Computed values

We ran DFT (r2SCAN) on Sc7GeN7 (space group No. 123) and found that its total magnetic moment per atom is 0.00 μ_B/atom.
We ran DD-RSH-CAM with spin-orbit coupling on LiZn2PSe (space group No. 160) and found that its calculated E_gap is 2.58 eV.
When TlBO3(100) (space group No. 62) is calculated with HSE06, as a correction to r²SCAN+rVV10 (remark: about 0.4 eV less on a face of like energy), the HSE06 ionisation potential (IP) for the lowest-energy facet is 8.06 eV and the HSE06 electron affinity is 5.76 eV.
We ran DFT (r2SCAN) on Pt3AsTe2 (space group Cmcm) and found that its total magnetic moment per atom is 0.00 μ_B/atom.
When Gd2IrO6 (space group No. 150) is calculated with hybrid DFT (HSE06), the calculated E_gap is 1.98 eV.
We ran r²SCAN+rVV10 on TaNi5Bi2 (space group No. 139) and found that its total magnetic moment per atom is 0.00 μ_B/atom.
When NaCo2ThN2 (space group No. 115) (elements: metals) is calculated with DFT (r2SCAN), the formation energy E_f of the most favorable swap defect between two different elements is -0.59 eV.
When weberite-type La3TaO7 (space group No. 63) is calculated with DFT (r2SCAN), the incompressibility is 131 GPa.
When Ti7B4O3 (space group No. 71) is calculated with DFT (r2SCAN), the formation energy per atom is -1.70 eV per atom.
When palmierite-type Ba3Nb2O8(11-23) (space group No. 166) is calculated with DFT (PBEsol), the E_surf is 0.59 J m-2.
We ran LAK on BaCa2P2 (space group P-3m1) and found that its total magnetic moment per atom is 0.00 μ_B/atom.
When LaNi5(20-21) (space group No. 191) is calculated with DFT (LDA), the electron work function is 4.12 eV. Measurements on LaNi5 (phase not stated) find a work function of 3.47 eV (1200 to 1450 K, thermionic, at maximum emission current, thermionic emission).